DFT results

TDMAH adsorbed on clean W(110), molecularly adsorbed at 0.88 per nm²
functional: vdW-DF2
remark: at best metastable, as a reacted form is lower in r2SCAN+rVV10
min. d(N–W), adsorbate N to surface W: 2.43 angstrom